First-principles data

With PBEsol on r2SCAN+rVV10 geometries, we obtain for a substrate-free HfO2 film 6 cation layers thick, cut parallel to the (-111) plane of the monoclinic P21/c crystal (unpassivated, 44 Å² surface cell containing 2 In_Hf and 1 oxygen vacancy, dopants mid-slab) (remark: not checked against measurements) a solution energy (taking up bixbyite In2O3 and giving off monoclinic HfO2) of 1.023 eV per In and a magnitude of the change on doping in the vacuum-level step of 0.12 eV.